Calculated properties

Q: What does rev-vdW-DF2 give for the TS for C penetration into the Al/Sc-terminated Al3Sc(111) surface (C coverage 1.1 atoms/nm², between the most stable surface site and the most stable subsurface site up to 2.15 Å deep)?
A: The height of C above the clean surface's top atoms is -0.58 Å, the distance from C to the nearest Al is 1.92 Å, the distance from C to the nearest Sc is 2.19 Å and the Bader charge of C is -2.36 e.

Q: What does rev-vdW-DF2 give for a single C_Si defect 0.4 Å beneath the Si-terminated NbSi2(10-12) surface (C moves off-site on relaxation)?
A: The height of C above the clean surface's top atoms is -1.26 Å, the displacement of C from the lattice site is 0.98 Å, the distance from C to the nearest Si is 2.04 Å, the distance from C to the nearest Nb is 2.14 Å, the Bader charge of C is -1.75 e and the largest displacement of a host atom is 0.13 Å.

Task: estimate the rev-vdW-DF2 result for substitutional C at a site 2.2 Å below the Ti(0001) surface (remark: magnetic, but relaxed without spin; a whole plane shifted sideways, so it may depend on the slab's size; metastable, as a structure with a displaced host atom lies over 1 eV lower).
Answer: height of C above the clean surface's top atoms -2.39 Å, displacement of C from the lattice site 0.54 Å, distance from C to the nearest Ti 2.16 Å, Bader charge of C -1.87 e and largest displacement of a host atom 0.98 Å

Q: What does rev-vdW-DF2 give for the NiSi(010) slab with one C atom substituted at the Si site 3.3 Å below its Ni/Si-terminated surface (indexed with b < a < c)?
A: The height of C above the clean surface's top atoms is -3.38 Å, the displacement of C from the lattice site is 0.19 Å, the distance from C to the nearest Ni is 1.97 Å, the Bader charge of C is -0.69 e and the largest displacement of a host atom is 0.48 Å.

Q: What does rev-vdW-DF2 give for C adsorbed on Al/Ni-terminated NiAl(110) (most favorable site, 1.4 C atoms nm⁻²)?
A: The height of C above the clean surface's top atoms is 0.30 Å, the distance from C to the nearest Ni is 1.82 Å, the distance from C to the nearest Al is 2.05 Å and the Bader charge of C is -1.76 e.

Task: estimate the rev-vdW-DF2 result for the TS for C penetration into the Al/Co-terminated CoAl(110) surface (C coverage 1.5 atoms/nm², between the most stable surface site and the most stable subsurface site up to 2.15 Å deep).
Answer: height of C above the clean surface's top atoms -0.44 Å, distance from C to the nearest Co 1.76 Å, distance from C to the nearest Al 1.98 Å and Bader charge of C -1.59 e

Q: What does rev-vdW-DF2 give for a single C-for-Si substitution 3.4 Å under the mixed Si–Ti termination of TiSi(210) (axes b < c < a)?
A: The height of C above the clean surface's top atoms is -3.34 Å, the displacement of C from the lattice site is 0.17 Å, the distance from C to the nearest Ti is 2.24 Å, the distance from C to the nearest Si is 2.33 Å, the Bader charge of C is -1.65 e and the largest displacement of a host atom is 0.28 Å.

Q: What does rev-vdW-DF2 give for the transition state for diffusion of C into the Co/Si-terminated CoSi(100) surface (1.3 C atoms/nm², between its most stable site up to 2.15 Å deep and that 2.15 to 4.3 Å deep)?
A: The height of C above the clean surface's top atoms is -3.74 Å, the distance from C to the nearest Si is 1.85 Å, the distance from C to the nearest Co is 1.98 Å and the Bader charge of C is -1.97 e.

Task: estimate the rev-vdW-DF2 result for C in place of one Ti atom 4.2 Å below the TiN(100) surface (C moves off-site on relaxation) (remark: run without spin, though it may be magnetic).
Answer: height of C above the clean surface's top atoms -4.82 Å, displacement of C from the lattice site 0.90 Å, distance from C to the nearest N 1.40 Å, Bader charge of C 1.12 e and largest displacement of a host atom 0.40 Å

Q: What does rev-vdW-DF2 give for C in place of one Ni atom in the top plane of the ferromagnetic Ni(111) surface (C moves off-site on relaxation)?
A: The height of C above the clean surface's top atoms is -0.78 Å, the displacement of C from the lattice site is 1.56 Å, the distance from C to the nearest Ni is 1.81 Å, the Bader charge of C is -0.62 e, the change in the slab's magnetic moment is -3.0 μB and the largest displacement of a host atom is 0.16 Å.

Task: estimate the rev-vdW-DF2 result for the TS for C penetration into the Co/Si-terminated CoSi2(110) surface (C coverage 1.2 atoms/nm², between the most stable surface site and the most stable subsurface site up to 2.15 Å deep).
Answer: height of C above the clean surface's top atoms -0.14 Å, distance from C to the nearest Si 1.84 Å, distance from C to the nearest Co 1.87 Å and Bader charge of C -1.51 e

Task: estimate the rev-vdW-DF2 result for C substituting for one Ru atom 0.8 Å beneath the stepped Ru(10-15) surface (C moves off-site on relaxation).
Answer: height of C above the clean surface's top atoms -1.15 Å, displacement of C from the lattice site 0.94 Å, distance from C to the nearest Ru 2.05 Å, Bader charge of C -0.67 e and largest displacement of a host atom 0.64 Å